r²SCAN with HSE06 band edges gives an Oᵢ center in Ba₂WO₃F₄ (Cc) a zero phonon line (electron capture at charge +1) of 3.75 eV, a relaxation energy (electron capture at charge +1) of 1.62 eV, a mean phonon energy (electron capture at charge +1) of 76 meV, a lower bound on the Huang Rhys factor (electron capture at charge +1) of 21.3, a classical barrier to nonradiative capture (electron capture at charge +1) of 0.70 eV and an emission peak if radiative (electron capture at charge +1) of 2.13 eV. r²SCAN+rVV10 with HSE06 band edges predicts that a Teᵢ center in Ta₆O₁₃(TeO₃)₂ (P6₃/m) (remark: further charges may be stable) has a zero phonon line (hole capture at charge +3) of 2.27 eV, a relaxation energy (hole capture at charge +3) of 1.63 eV, a mean phonon energy (hole capture at charge +3) of 35 meV and a classical barrier to nonradiative capture (hole capture at charge +3) of 0.06 eV.